First-principles data

Crystal & Case & Functional & Remark & Conduction band minimum below the vacuum level [eV] \\
\hline
SnGeSb4Te8 & free-standing 2D crystal, +2% uniaxial strain along a shortest lattice vector, other dimensions held & HSE03 & - & 4.41 \\
ordered Mg0.5Cd0.5Cl2 & free-standing 2D crystal, -2% uniaxial strain in its plane, at right angles to a shortest lattice vector & GGA-PBEsol & - & 3.55 \\
ordered MoSe1.5Te0.5 & free-standing 2D crystal & GGA-PBE & doubtful & 3.63 \\
GaSe & free-standing 2D crystal, +3% uniaxial strain in its plane, at right angles to a shortest lattice vector, other dimensions held & PBE+D3 & - & 4.22 \\
CrI3 & free-standing 2D crystal & LDA & - & 4.81 \\
In2Sc2SeS3Te2 & free-standing 2D crystal & LDA & doubtful & 5.49 \\
MoSe2 & free-standing 2D crystal, -1% biaxial strain in its plane & RPBE & - & 3.76 \\
ScSb3SeTe5 & free-standing 2D crystal & LDA & doubtful & 4.78 \\
Li4OI2 & free-standing 2D crystal, +1.5% biaxial strain in its plane & LDA & - & 2.02 \\
ordered W0.5Mo0.5Te2 & free-standing 2D crystal & optB88-vdW & - & 3.90 \\
Hf2N2ClBr & free-standing 2D crystal & RPBE & doubtful & 4.41 \\
InSb3Te6 & free-standing 2D crystal & SCAN & doubtful & 4.81 \\
W2S3Se & sheet, +0.5% uniaxial strain in its plane, at right angles to a shortest lattice vector & HSE06 & doubtful & 3.30 \\
GeSe & free-standing 2D crystal, -0.8% uniaxial strain in its plane, at right angles to a shortest lattice vector & HSE06@PBE & doubtful & 3.58 \\
ordered PbS0.5Se0.5 & free-standing 2D crystal, +1% biaxial strain in its plane & LDA & - & 3.39 \\
ordered In0.5Ga0.5Se & free-standing 2D crystal, +3.2% uniaxial strain along a shortest lattice vector & r²SCAN & doubtful & 4.49 \\
SnSe & sheet, -1% biaxial strain in its plane & HSE03 & doubtful: the k-points may have missed a band edge, or a crossing of bands & 3.19 \\
NiO2 & free-standing 2D crystal & GGA-PBEsol & - & 6.77 \\
ordered MoS1.5Se0.5 & free-standing 2D crystal & GGA-PBEsol & - & 4.05 \\
MnBi2S4 & sheet, -0.5% biaxial strain in its plane & GGA-PBEsol & - & 4.68 \\
ZnGeBr6 & free-standing 2D crystal & GGA-PBEsol & - & 5.65 \\
ordered WSe1.5Te0.5 & free-standing 2D crystal, +3.2% biaxial strain in its plane & r2SCAN+SOC & doubtful & 3.98 \\
ZnSnTe2 & free-standing 2D crystal & GGA-PBE & doubtful & 4.55 \\
SnPtS4 & sheet, -1% biaxial strain in its plane & PW91 & - & 4.93 \\
W2Te3S & sheet & HSE06@PBE & doubtful & 3.04 \\
Bi3SbSe3Te3 & sheet & WC & - & 4.95 \\
InSb3Se3Te3 & free-standing 2D crystal & GGA-PBEsol & doubtful & 4.85 \\
GeSb2Se2Te2 & free-standing 2D crystal & GGA-PBEsol & doubtful & 3.94 \\
ZnSnSSe & free-standing 2D crystal & GGA-PBE & doubtful: it relaxed to a cell whose proportions differ from the given one's by over 8% & 4.54 \\
Mo3S4Se2 & free-standing 2D crystal & r2SCAN+rVV10 & doubtful & 3.82 \\
CrOBr & free-standing 2D crystal, -3% biaxial strain in its plane & r²SCAN & - & 4.48 \\
BN & free-standing 2D crystal, -2.4% uniaxial strain along a shortest lattice vector & r²SCAN & - & 0.80 \\